Cu2CaSiTe4 in Fmm2 by DFT-r2SCAN (remark: doubtful) -> hole effective mass mh* harmonically averaged over directions 0.519 m_0
NbCuSn (0 1 0) surface in Pnma, 5.8 Å film by DFT-PBEsol -> surface energy 1.77 J m⁻²
Zn3PbSe4 in Pm-3m by DFT-PBEsol -> bulk modulus B0 70 GPa
Lu2S2Te in Immm by r2SCAN+D3(BJ)-ATM+SOC -> hole effective mass mh* harmonically averaged over directions 0.350 m_0
FePd2Zn (1 1 0) surface in P4/mmm, 7.8 Å film by DFT-r2SCAN -> workfunction 4.62 eV
Zr2TiPd3GeSi2 in Imm2 by SevenNet-l3i5 (machine-learned potential) -> bulk modulus B0 134 GPa
SrCu2Sn in P63/mmc by DFT (LDA) -> mean density of states in a window of roughly ±0.2 eV centred on EF 0.369 states/eV per atom
NaLi2CrO4 in I-42m by WC -> magnetization M 0.12 μ_B/atom
MgZn4Se4Te in Cm by PET-OMAD-S (machine-learned potential) -> isotropic shear modulus μ (Hill approximation) 22.53 GPa, aggregate Young's modulus Y (VRH) 59.50 GPa, Poisson's ratio (Voigt–Reuss–Hill average) 0.320, vL (polycrystal) 4.127 km s⁻¹, speed of sound (shear waves, polycrystal) 2.122 km s⁻¹, Debye temperature (elastic) 244.6 K
La4PdAg3 (1 1 0) surface in P4/mmm, 10.6 Å film by DFT-r2SCAN -> average nearest-neighbor distance ⟨dNN⟩ 3.055 Å, film thickness (nucleus to nucleus) 8.304 Å, shortest interatomic distance 2.906 Å
PrAgSb2 in P4/nmm, (101) surface, 4.0 Å film by DFT-PBEsol -> magnetization M 0.56 μ_B/atom
Cu3Au-type PtCu3, Mo dopant on a Pt site, 1 in 8 by DFT-PBEsol -> mean density of states in a window of roughly ±0.4 eV centred on EF 0.541 states/eV per atom
scandium sesquiselenide (Sc2Se3) in P-31c, neutral O at an interstitial site, 40-atom cell, Se-rich by DFT-PBEsol -> E_form -1.66 eV
IrCo7 in R-3m by DFT-PBEsol -> ΔHf 0.08 eV/atom
Fe2Al3Si in Fd-3m by DFT-r2SCAN -> mean density of states in a window of roughly ±0.4 eV centred on EF 0.536 states/eV per atom
Ca4AgCuN2 (0 1 0) surface in Amm2, 8.8 Å film by PET-OMAD-S (machine-learned potential) -> surface energy 0.97 J m⁻²